{"compound": "aluminum nitride (AlN)", "system": "Ta-on-Al substitution, net charge +2 e", "method": "DFT-r2SCAN", "smallest eigenvalue of the on-site force-constant matrix of Ta [eV/Å²]": 35.5, "intermediate principal on-site spring constant k_mid of tantalum [eV/Å²]": 44.4, "on-site IFC of Ta (stiffest axis) [eV/Å²]": 44.4}